With DFT (PBEsol), we obtain for the point defect $\mathrm{Sr_{La}}$ in La$_2$BiS [R$\bar{3}$m] (1 in 14) a substitution energy of 0.37 eV.

With HSE06 hybrid DFT, we obtain for a Sc$_4$PtNi$_2$Au(11$\bar{2}$0) slab [R$\bar{3}$m] (11.4 Å film) a workfunction of 3.51 eV.

Calculations on the (001) surface of Mg2GeSi2O8 [C2/m] (22.9 Å film) with MS1 yield a valence band maximum below the vacuum level of 6.72 eV.

Calculations on a Mg$_2$La$_3$Pt$_2$AuIn(010) slab [Amm2] (19.7 Å film) with HSE06 hybrid DFT yield a density of states N(E) averaged over approximately E$_F$ ± 0.2 eV of 0.601 states/eV per atom.